Computed values

Task: estimate the DFT-HSE06 result for tetragonal ordered Zn2Se0.5S0.5Po (space group No. 82) (+3% [110] uniaxial strain, lateral dimensions fixed).
Answer: nearest-neighbor distance averaged over all atoms 2.503 Å, minimum distance from Zn to its nearest neighbors 2.401 Å and d_max from Zn to its first coordination shell 2.785 Å

Task: estimate the DFT-r2SCAN result for V4CoAg (space group P4/mmm) (on the lattice of Ti4CoAg).
Answer: nearest-neighbor distance averaged over all atoms 2.658 Å and average distance from the V site to its first coordination shell 2.816 Å

Q: What does HSE06+D3 give for monoclinic CdPbBr2I2 (space group No. 12) (strained +1.12% in shear between [010] and [001])?
A: The nearest-neighbor distance averaged over all atoms is 2.924 Å, the minimum distance from I to its nearest neighbors is 2.994 Å and the d_max from I to its first coordination shell is 3.235 Å.

Task: estimate the DFT-r2SCAN result for rhombohedral CdCN2 (space group No. 166) (strained +1.2% in shear between [11-20] and [1-100]).
Answer: nearest-neighbor distance averaged over all atoms 1.512 Å, minimum distance from N to its nearest neighbors 1.228 Å and d_max from N to its first coordination shell 1.228 Å

Task: estimate the DFT-r2SCAN result for rhombohedral Ga3PO7 (space group No. 160) (at the lattice parameters of Al3PO7).
Answer: nearest-neighbor distance averaged over all atoms 1.670 Å and average distance from the Ga site to its 5 nearest neighbors 1.875 Å

Q: What does DFT-r2SCAN give for rhombohedral ordered Hg0.6Cd0.4Se (space group No. 160) (at the lattice parameters of Hg3Zn2Se5)?
A: The nearest-neighbor distance averaged over all atoms is 2.584 Å and the average distance from the Cd site to its 4 nearest neighbors is 2.579 Å.

Task: estimate the DFT-r2SCAN result for TiPtZn (space group Cmcm) (on the lattice of HfPtZn).
Answer: nearest-neighbor distance averaged over all atoms 2.669 Å and average distance from the Ti site to its 15 nearest neighbors 3.080 Å

Q: What does DFT-r2SCAN give for tetragonal PtTiY (space group No. 129) (at the lattice parameters of YScPt)?
A: The nearest-neighbor distance averaged over all atoms is 2.777 Å and the average distance from the Ti site to its 4 nearest neighbors is 2.615 Å.